First-principles data

| Crystal | System | Theory | Remark | Result |
|---|---|---|---|---|
| otherwise H-covered Si(110) | band of the bend of SiH bonded to Ge and two Si (2 modes per cell) at the reacting site before the step Cl* + H* → HCl(g) (at two bonded surface atoms (Si-Cl and Ge-H)), 1.3 nm² cell | rev-vdW-DF2 | - | harmonic band position averaged over modes with intensities as weights 605 1/cm |
| Q³ α-cristobalite SiO2(101) surface (4.9 SiOH nm⁻²) | band of the bend of OH bonded to Si (the highest in wavenumber of 3 such; one mode per cell) at the reacting site after the step O-H* + Hf(OMe)4 → O-Hf(OMe)3* + MeOH, 1.6 nm² surface cell | rev-vdW-DF2 | such values missed their lab check in r2SCAN+rVV10; the product may have lower forms | ω_harm 1064 1/cm |